{"formula": "gas-phase reaction Ta(iPr)F4 → TaHF4 + propene", "xc": "transition-state theory on ωB97M-V//PBE0-D3(BJ)", "remark": "not checked against measurements", "log10 k_uni (s⁻¹) in the high-pressure limit at 200 °C": -2.9, "log10 k_uni (s⁻¹) in the high-pressure limit at 300 °C": -0.2, "log10 k_uni (s⁻¹) in the high-pressure limit at 400 °C": 1.7}
{"formula": "gas-phase reaction TiCl3(OiPr) → TiCl3(OH) + propene", "xc": "transition-state theory on ωB97M(2)//PBE0-D3(BJ)", "remark": "not checked against measurements", "log10 k_uni (s⁻¹) in the high-pressure limit at 200 °C": -7.1, "log10 k_uni (s⁻¹) in the high-pressure limit at 300 °C": -3.4, "log10 k_uni (s⁻¹) in the high-pressure limit at 400 °C": -0.8}
{"formula": "gas-phase reaction TiCl3(NHiPr) → TiHCl3 + HN=CMe2", "xc": "transition-state theory on ωB97M(2)//PBE0-D3(BJ)", "remark": "not checked against measurements; the saddle lies below the separated products", "log10 k_uni (s⁻¹) in the high-pressure limit at 200 °C": -6.9, "log10 k_uni (s⁻¹) in the high-pressure limit at 300 °C": -3.3, "log10 k_uni (s⁻¹) in the high-pressure limit at 400 °C": -0.8}
{"formula": "gas-phase reaction AlMe2(NiPr2) → AlMe2(NHiPr) + propene", "xc": "transition-state theory on ωB97M(2)//PBE0-D3(BJ)", "remark": "not checked against measurements", "log10 k_uni (s⁻¹) in the high-pressure limit at 200 °C": -18.1, "log10 k_uni (s⁻¹) in the high-pressure limit at 300 °C": -12.6, "log10 k_uni (s⁻¹) in the high-pressure limit at 400 °C": -8.7}
{"formula": "gas-phase reaction BiH2(NMe2) → BiH3 + MeN=CH2", "xc": "transition-state theory on ωB97M-V//PBE0-D3(BJ)", "remark": "not checked against measurements", "log10 k_uni (s⁻¹) in the high-pressure limit at 200 °C": -16.3, "log10 k_uni (s⁻¹) in the high-pressure limit at 300 °C": -11.1, "log10 k_uni (s⁻¹) in the high-pressure limit at 400 °C": -7.4}
{"formula": "gas-phase reaction BCl2(NMe2) → BHCl2 + MeN=CH2", "xc": "transition-state theory on PBE0-D3(BJ)", "remark": "not checked against measurements", "log10 k_uni (s⁻¹) in the high-pressure limit at 200 °C": -16.4, "log10 k_uni (s⁻¹) in the high-pressure limit at 300 °C": -11.2, "log10 k_uni (s⁻¹) in the high-pressure limit at 400 °C": -7.5}
{"formula": "gas-phase reaction BMe2(NHiPr) → BHMe2 + HN=CMe2", "xc": "transition-state theory on r2SCAN-D4//PBE0-D3(BJ)", "remark": "not checked against measurements; the saddle lies below the separated products", "log10 k_uni (s⁻¹) in the high-pressure limit at 200 °C": -10.1, "log10 k_uni (s⁻¹) in the high-pressure limit at 300 °C": -6.0, "log10 k_uni (s⁻¹) in the high-pressure limit at 400 °C": -3.1}
{"formula": "the gas-phase reaction Hf(NMe2)3(NEtMe) → HfH(NMe2)3 + MeN=CHMe", "xc": "transition-state theory on PBE0-D3(BJ)", "remark": "not checked against measurements; the saddle lies below the separated products", "log10 k_uni (s⁻¹) in the high-pressure limit at 200 °C": -5.9, "log10 k_uni (s⁻¹) in the high-pressure limit at 300 °C": -2.6, "log10 k_uni (s⁻¹) in the high-pressure limit at 400 °C": -0.2}